First-principles data

At the r2SCAN+rVV10 level, the band of the N-H stretch of weakly hydrogen-bonded NH bonded to two Si (one mode per cell) at the reacting site before the step N-MoF5* + NH3 → N-MoF4(NH2)* + HF (earlier: MoF6 binds at N-H and loses F as HF; one surface proton had also moved) on β-Si3N4(0001) functionalized with NH2 at 6.0/nm² and NH at 6.0/nm² (1.5 nm² supercell) (remark: such values missed their lab check in r2SCAN+rVV10; rough for a hydrogen-bonded group) shows an anharmonic wavenumber (Morse estimate) of 3182 cm-1. At the r2SCAN+rVV10 level, the band of the O-H stretch of hydrogen-bonded OH bonded to Si (the higher in wavenumber of 2 such; one mode per cell) at the reacting site after the step Hf-O-H* + SiCl4 → Hf-O-SiCl3* + HCl (earlier: HfCl4 binds at O-H and loses Cl as HCl, then H2O replaces the grafted group's Cl with OH, releasing HCl (three times)) on α-cristobalite SiO2(101) with 4.9 single silanols per nm² (1.6 nm² cell) (remark: such values missed their lab check in r2SCAN+rVV10; the product may have lower forms; rough for a hydrogen-bonded group) shows an anharmonic wavenumber (Morse estimate) of 3236 cm-1. According to r2SCAN+rVV10, the band of the symmetric N-H stretch of weakly hydrogen-bonded NH2 bonded to Al (4 modes per cell) at the reacting site before the step N-H* + Hf(NMe2)4 → N-Hf(NMe2)3* + HNMe2 on AlN(10-10) passivated with one NH2 group on every outermost Al and one H atom on every outermost N (0.9 nm² supercell) (remark: rough for a hydrogen-bonded group) has an anharmonic wavenumber (Morse estimate) of 3281 cm-1. At the r2SCAN+rVV10 level, the band of the O-H stretch of hydrogen-bonded OH bonded to two Hf (the higher in wavenumber of 2 such; one mode per cell) at the reacting site after the step O-H* + HfI4 → O-HfI3* + HI on hydroxylated (-111)-oriented monoclinic HfO2 surface with 2.3 × 10¹⁴ terminal and 2.3 × 10¹⁴ bridging OH per cm² (1.3 nm² supercell) (remark: such values missed their lab check in r2SCAN+rVV10; the product may have lower forms; rough for a hydrogen-bonded group) shows an anharmonic wavenumber (Morse estimate) of 3329 cm-1.